DFT results

amorphous HfO2 with 6.7 OH per nm², reaction O-H* + HfCpCl3 → O-HfCl3* + CpH (HfCpCl3 = trichloro(cyclopentadienyl)hafnium) at a full inhibitor layer of (dimethylamino)trimethylsilane (bound by SiMe3(NMe2) + H* → SiC3H9* + C2H7N; 2.5 per nm²), 1.19 nm² cell, gas at 10 Pa by transition-state theory on HSE06-D3(BJ)//r2SCAN+rVV10 (remark: not checked against measurements; one patch of a glass that a learned potential made; with estimated vibrations) => log10 of the site-normalised net rate (s⁻¹) at 150 °C, parallel reactions not considered -13.1, log10 of the site-normalised net rate (s⁻¹) at 250 °C, parallel reactions not considered -11.2, log10 of the site-normalised net rate (s⁻¹) at 350 °C, parallel reactions not considered -9.9
bare W(110), reaction HfCpCl3 → Hf(C5H5)Cl2* + Cl* (HfCpCl3 = trichloro(cyclopentadienyl)hafnium) at a full inhibitor layer of butanethiol (bound by BuSH → C4H9S* + ½ H2; 6.1 per nm²), less one molecule per cell,, 1.48 nm² cell by rev-vdW-DF2//r2SCAN+rVV10 (remark: not checked against measurements; from a constrained structure, not a true saddle; the inhibitors move aside, over an unknown barrier; the reference layer relaxed to a lower form; the top may be a constrained point on the way into the layer) => TS energy relative to separated reactants 1.54 eV